First-principles data

RPBE on rescaled r²SCAN geometries run on NiSi (nickel monosilicide) (Pnma, No. 62), pair of substitutional Ge on the Si site and off-centre substitutional C on the Ni site, isostructural with MnP, 96 sites per supercell, pair at 2.39 Å with a nominal site separation of 2.36 Å, coordination shells sharing no host atoms, 3 silicon and 1 nickel atoms around the carbon (remark: not checked against measurements; may include binding to the vacancy beside C) finished: binding energy (positive if they attract) = 0.042 eV
LAK on r²SCAN geometries run on a-InZnO (In:Zn = 5:1), Zn atom (bonded to 5 O; 2.66 Å from the defect) at interstitial H (charge +1; as a hydroxyl; nearest metals Zn at 2.4 Å, In at 2.6 Å, Zn at 2.7 Å, In at 2.7 Å and In at 2.8 Å) (remark: such values missed their lab check; a learned potential made the glass) finished: quadrupole coupling C_Q of ⁶⁷Zn = -13.4 MHz